Computed values

## Ge vacancy near the SiO₂/strained Si₀.₅Ge₀.₅(001) interface (in-plane lattice parameter of Si), depth in Si₀.₅Ge₀.₅ = 6.4 Å relative to interface 1, first-shell neighbours 2×Ge, 2×Si
HSE results
remark: one site in one model; one charge is only metastable; a nearby site is lower; a lower state of another sort isn't counted; this method missed its lab check
vertical charge transition level above the Si₀.₅Ge₀.₅ VBM (charge -2 → -3): 1.10 eV
E_rel (q: -2 → -3, after the vertical transition): 0.13 eV
vertical charge transition level above the Si₀.₅Ge₀.₅ VBM (charge -3 → -2): 0.86 eV
E_rel (q: -3 → -2, after the vertical transition): 0.11 eV
mass-weighted atomic displacement on charge capture or emission, ΔQ (-2/-3): 3.0 amu^½ Å